Computed values

crystal	symmetry	functional	onset of direct absorption at 1 per μm [eV]	calculated onset above band gap [eV]	onset of direct absorption at 10 per μm [eV]	direct absorption at 589 nm [per μm]	efficiency of an ideal solar cell 0.5 μm thick by direct absorption [%]
MgMn2P2O8	P1	r2SCAN+U shifted to the HSE06 gap	6.04	1.09	7.12	0.00	0.0
CuSrCsBr4	P21/m	r2SCAN+rVV10 shifted to the HSE06 gap	4.36	0.30	5.48	0.00	0.0
Ti6BaO13	P-1	r2SCAN shifted to the HSE06 gap	4.43	0.12	4.59	0.00	0.0
AlPO4	P-1	r2SCAN shifted to the HSE06 gap	9.13	1.60	9.57	0.00	0.0
TiP4O12	Pbcn	r2SCAN shifted to the HSE06 gap	4.64	0.02	4.70	0.00	0.0
PaCaCl6	R-3	r2SCAN+rVV10 shifted to the HSE06 gap	4.74	1.39	6.49	0.00	0.3
alluaudite-like NaCo3H2As3O12	-	r2SCAN+U shifted to the HSE06 gap	4.63	0.69	5.59	0.00	0.0
C8H16Cl2N4O2	P21	r2SCAN+rVV10 shifted to the HSE06 gap	5.04	0.25	5.72	0.00	0.0
α-MnMoO4-type VCrO4	-	r2SCAN+U shifted to the HSE06 gap	3.74	0.04	4.09	0.00	0.4
PbKPS4	Pnma	r2SCAN+rVV10 shifted to the HSE06 gap	3.43	0.19	3.83	0.00	1.6
VCsCl3	P63/mmc	r2SCAN+U+rVV10 shifted to the HSE06 gap	4.57	0.21	5.30	0.00	0.0
GdHICl	P63mc	r2SCAN+rVV10 shifted to the HSE06 gap	4.37	0.07	4.97	0.00	0.0